compound; symmetry; case; theory; remark; result; experiment
ZrHfN₂; #123; +3% equibiaxial strain in (001); GGA-PBEsol; -; lowest zone-centre optic mode frequency (negative when imaginary) 164.5 cm⁻¹; -
L12 Pt₃Cr; #221; -; LDA; -; lowest zone-centre optic mode frequency (negative when imaginary) 125.7 cm⁻¹; -
Sn₄PbS₅; #139; -; MACE-MPA-0 (machine-learned potential); -; lowest zone-centre optic mode frequency (negative when imaginary) -56.37 cm⁻¹; -
TiSnS4; P-3m1; +2.4% biaxial strain in the (0001) plane; LDA; -; lowest zone-centre optic mode frequency (negative when imaginary) 32.88 cm⁻¹; -
ZnCuAs; #216; -; GGA-PBEsol; -; lowest zone-centre optic mode frequency (negative when imaginary) 104.7 cm⁻¹; -
BiSbSeTe₂; -; 2D sheet, uniaxially strained in-plane by +3.2%, normal to a shortest lattice vector; MACE-MPA-0 (machine-learned potential); -; lowest zone-centre optic mode frequency (negative when imaginary) 37.47 cm⁻¹; -
ZnPt₃; #221; fixed Ag₃Zn cell; SevenNet-l3i5 (machine-learned potential); -; lowest zone-centre optic mode frequency (negative when imaginary) -43.22 cm⁻¹; -
NaMgAlSe3; C2/c; -; GGA-PBEsol; -; lowest zone-centre optic mode frequency (negative when imaginary) -153.3 cm⁻¹; -
Ga₄As₃P; #215; fixed In₄As₃P cell; GGA-PBEsol; doubtful; lowest zone-centre optic mode frequency (negative when imaginary) 84.25 cm⁻¹; -
CuAl₂Co; #187; -; PET-OMat-S (machine-learned potential); -; lowest zone-centre optic mode frequency (negative when imaginary) 93.08 cm⁻¹; -
GaScGeO; #166; -; MACE-MPA-0 (machine-learned potential); doubtful: it relaxed to a cell whose proportions differ from the given one's by over 8%; lowest zone-centre optic mode frequency (negative when imaginary) 61.46 cm⁻¹; -
Eu₂STe; #123; -; SevenNet-l3i5 (machine-learned potential); -; lowest zone-centre optic mode frequency (negative when imaginary) 27.02 cm⁻¹; -
ZnSiN2; R3m; -1.2% biaxial strain in the (0001) plane; PET-OMat-S+D3(BJ) (machine-learned potential); -; lowest zone-centre optic mode frequency (negative when imaginary) 158.4 cm⁻¹; -
CuAl; #166; -; LDA; -; lowest zone-centre optic mode frequency (negative when imaginary) 185.8 cm⁻¹; -
In₄ZnCdO₈; #216; -; MACE-MPA-0 (machine-learned potential); -; lowest zone-centre optic mode frequency (negative when imaginary) 76.33 cm⁻¹; -
Pt4Zn3Ga3; P2/m; -; PET-OMAD-S (machine-learned potential); -; lowest zone-centre optic mode frequency (negative when imaginary) 57.67 cm⁻¹; -
Al4Se3S; P3m1; -; PBE+D3(BJ); -; lowest zone-centre optic mode frequency (negative when imaginary) 22.28 cm⁻¹; -
HfSnO₄; #216; -; LDA; -; "lowest zone-centre optic mode frequency (negative when imaginary) 15.33 cm⁻¹; average electronic part of the relative permittivity 2.313; long-wavelength index of refraction (isotropic average) 1.521; double refraction (ne − no) 0.000"; -
HgZnS₂; #115; +1.5% [100] uniaxial strain; GGA-PBEsol; -; lowest zone-centre optic mode frequency (negative when imaginary) 43.05 cm⁻¹; -
lead(II) selenide (PbSe); -; 2D sheet; GGA-PBEsol; -; lowest zone-centre optic mode frequency (negative when imaginary) 34.75 cm⁻¹; -
ceria (CeO2); Fm-3m; -; r²SCAN; -; "lowest zone-centre optic mode frequency (negative when imaginary) 267.5 cm⁻¹; average electronic part of the relative permittivity 6.936"; electronic permittivity = 5.31 (fluorite)
AlAg; #187; +1.6% equibiaxial strain in (0001); GGA-PBE; -; lowest zone-centre optic mode frequency (negative when imaginary) 127.6 cm⁻¹; -
MoWSe₄; -; 2D sheet, uniaxially strained in-plane by +1.5%, normal to a shortest lattice vector; GGA-PBE; -; lowest zone-centre optic mode frequency (negative when imaginary) 97.17 cm⁻¹; -
δ-titanium mononitride; -; -1.5% equibiaxial strain in (001); MEAM (force field); -; lowest zone-centre optic mode frequency (negative when imaginary) 507.6 cm⁻¹; -
Al₂CuRu; #123; -; LDA; -; lowest zone-centre optic mode frequency (negative when imaginary) 146.8 cm⁻¹; -
RuHfN₂; #187; -; GGA-PBE; -; lowest zone-centre optic mode frequency (negative when imaginary) -431.9 cm⁻¹; -
ScAsSe₂Te; #160; fixed ScSbSe₂Te cell; r2SCAN+rVV10; -; lowest zone-centre optic mode frequency (negative when imaginary) -31.33 cm⁻¹; -
CuPt-ordered GaInP₂; #160; at 4.5 gigapascals; RPBE+D3; -; lowest zone-centre optic mode frequency (negative when imaginary) 53.71 cm⁻¹; -
TaVO₄; #166; -; r²SCAN; -; lowest zone-centre optic mode frequency (negative when imaginary) 56.92 cm⁻¹; -
HfMnLa₂O₆; #123; -; MACE-MPA-0 (machine-learned potential); -; lowest zone-centre optic mode frequency (negative when imaginary) -118.5 cm⁻¹; -
Ni₂InLaO₆; #146; -; PET-OMat-S (machine-learned potential); -; lowest zone-centre optic mode frequency (negative when imaginary) 108.2 cm⁻¹; -
NaOH; P21/m; -; PBE+D3(BJ); -; "lowest zone-centre optic mode frequency (negative when imaginary) -261.0 cm⁻¹; average electronic part of the relative permittivity 2.421; long-wavelength index of refraction (isotropic average) 1.556"; NaOH (orthorhombic, Cmcm): refractive index = 1.47 (at 589 nm, middle principal value)